First-principles data

Within r²SCAN+rVV10, a surface Ru atom (bonded to 9 Ru, and to N and Hf of the adsorbate; 0.2 Å above the adsorbate-free surface's top heavy atom; one of 2 alike) beside intact adsorbed Hf(NEt2)4 on bare Ru(0001) (coverage 0.63 per nm²) is found to have a Ru-Ru bond length (min) of 2.64 Å, a maximum bond distance r_max(Ru–Ru) of 2.89 Å, a bond length between surface Ru and adsorbate N of 2.27 Å and a bond length between surface Ru and adsorbate Hf of 2.84 Å.